Formula; Case; Functional; Remark; Result
V_W in the near-interface region of amorphous HfO₂ on a WSe₂ monolayer; 3.2 Å into the monolayer WSe2 from interface 1, at a site bonded to 6 Se; TASK; "one site in one model; the carrier is trapped on other atoms nearby; not converged with the cell's size; the same calculation in HSE06 missed its lab check"; Hubbard U of the defect level, U_eff, with q = -2 as the middle charge state 0.41 eV
splitting of surface-bound CHCCHCC into surface-bound CCCHCC and H on the Al/Co-terminated (110) face of CoAl already carrying 3.3 adsorbed iodine atoms per square nanometer; 0.91 nm² cell; harmonic transition-state theory on r2SCAN+rVV10//rev-vdW-DF2; "the same calculation in rev-vdW-DF2 missed its lab check on clean surfaces' barriers; the barrier may be too high, as the path starts above the reactants' lowest state; the slab's lower magnetic state isn't used"; "log10(kf/s⁻¹) at 200 °C 0.6; log10(kf/s⁻¹) at 300 °C 2.9; log10(kf/s⁻¹) at 400 °C 4.5; 300 °C reverse rate constant per site at unit coverages, log10(k/s⁻¹) 2.9"
gallium zinc oxide (amorphous, 1 Ga per 5 Zn); "Zn atom (bonded to 4 O; 3.92 Å from the defect) at interstitial H (charge -1; as a hydroxyl; nearest metals Ga at 2.2 Å, Ga at 2.5 Å, Zn at 2.6 Å, Zn at 2.6 Å and Zn at 2.9 Å)"; HSE06 on r2SCAN geometries; "such values missed their lab check; a learned potential made the glass; it may ionize in a larger cell; metals trap two of the electrons, and in HSE06 such forms are almost never as stable as charge +1"; ⁶⁷Zn quadrupolar coupling constant C_Q 23.1 MHz
excess Mg atom in non-crystalline Y₂O₃; mean over cells' lowest sites; DD-PBE0 on r2SCAN geometries; "not checked against measurements; a learned potential made the glass; charge or spin leaves the guest in some cells; a charge between them is left out, as it didn't stay on the guest"; (2+/0) charge transition level above the VBM 4.92 eV